formula  space group  system  experiment  theory  remark  result
PtNi3Ge2Si2  Pm  +2% uniaxial strain along [001]  -  DFT-LDA  -  average volume per atom 13.1 Å³/atom
Cr3Se4  C2/m, #12  -  ordered moment = 3 μB (for Cr, 4.2 K, Cr II site)  GGA-PBEsol  -  electronic density of states near the Fermi level (within about 0.2 eV) 0.406 states/eV per atom; DOS spin polarization near EF 17.67 %; largest on-site spin moment 3.118 μ_B
CaMg2Bi2  P-3m1, #164  +1% axial strain in the [1-100] direction  -  GW (G0W0@PBEsol)  -  calculated electronic band gap 0.97 eV
W3Pt  Pm-3m, #221  at the lattice parameters of Fe3Pt  -  GGA-PBEsol  -  nearest-neighbor distance averaged over all atoms 2.597 Å; average W-site bond length (12 nearest neighbors) 2.597 Å
Ti3Mo3C2N4  P-3m1  +3.6% shear strain between [11-20] and [1-100]  -  r2SCAN meta-GGA  -  electronic density of states near the Fermi level (within about 0.4 eV) 0.430 states/eV per atom; strain energy 6.892 meV per atom; τ 6.096 GPa
GeSiO4  C2221  +1% biaxial strain in the (001) plane  -  revPBE+D3  -  strain energy 0.571 meV per atom; average in-plane normal stress (+ tensile, − compressive) 0.702 GPa
KMgScN2  P-4m2, #115  +2.4% axial strain in the [001] direction  -  PET-OMAD-S+D3(BJ) (machine-learned potential)  -  lowest zone-center optical phonon frequency (negative if imaginary) 47.78 cm⁻¹
HfVO4  P2_1/c, #14  -  -  LAK  doubtful  electronic density of states near the Fermi level (within about 0.4 eV) 0.188 states/eV per atom; DOS spin polarization near EF 99.85 %
Ca2In3As3  P4mm, #99  -  -  GGA-PBEsol  -  electronic density of states near the Fermi level (within about 0.2 eV) 0.281 states/eV per atom
Pt2ZnSe3  P-3m1, #164  -  -  r2SCAN meta-GGA  -  electronic density of states near the Fermi level (within about 0.4 eV) 0.131 states/eV per atom
K2TiMoO6  Amm2, #38  -  -  r2SCAN meta-GGA  doubtful  harmonic mean of the directional hole effective masses 1.842 m₀
InGa3Te4  P3m1  -  -  rVV10  -  K0 26 GPa